Crystal	Symmetry	System	Theory	Remark	Result
Ir8Rh	-	(100)-cut slab, about 8 Å thick ({110} on the underlying cubic axes), with Ni for the outermost Ir	DFT-r2SCAN	-	net moment 0.41 μB per atom
CrPdP(10-10) surface	No. 189	10.9 Å film	HISS	doubtful: it includes the strain energy of another functional's geometry	surface energy 1.26 J/m²